Calculated properties

The step along [-12-10] on the (10-10) surface of Co (P63/mmc) (unreconstructed, terrace ending in a close pair of planes, one layer high, from the vicinal (40-41) surface with terraces 15.8 Å wide, lowest-energy edge termination in PBEsol, whose least coordinated atom is Co with 8 neighbours, mean over the Co atoms with 8 neighbours within 2.92 Å) was studied in PBEsol, where its atomic shift from the bulk-truncated position perpendicular to the vicinal plane (positive toward the vacuum) equals -0.08 angstrom, its mean signed deviation of bond lengths from their bulk values equals -1.2 %, its centre of the occupied d band (ε$_d$ − E$_F$) equals -2.04 eV and its atomic moment μ$_{at}$ equals 1.76 μ_B.